DFT results

crystal	space group	functional	volume [Å^3/atom]
triclinic Y₂Ga₂AlInN₆	P1	DFT (PBE)	14
Al$_{6}$Ir$_{5}$Rh	P4/mmm, #123	DFT-LDA	13